DFT results

With HSE06, we obtain for Ca3W2P6 [I4/mmm] a minimum optical phonon frequency ω_min at the Γ point (imaginary modes negative) of -203.4 cm⁻¹.

Calculations on Mg3Pt2Au [P4/mmm] (+1.5% biaxial strain in the (110) plane) with PET-OMAD-S (machine-learned potential) yield a minimum optical phonon frequency ω_min at the Γ point (imaginary modes negative) of 54.34 cm⁻¹.

Calculations on BeLi2Cl4 [I-42m] with PET-OMAD-S (machine-learned potential) yield a minimum optical phonon frequency ω_min at the Γ point (imaginary modes negative) of 65.92 cm⁻¹.

Calculations on Cd2HfSnO6 [R3] (-1.5% biaxial strain in the (0001) plane) with PBEsol yield a minimum optical phonon frequency ω_min at the Γ point (imaginary modes negative) of 84.13 cm⁻¹, an orientationally averaged electronic relative permittivity εr,∞ of 4.923, a zero-frequency electronic refractive index (directional average) of 2.219 and an extraordinary minus ordinary refractive index of -0.037.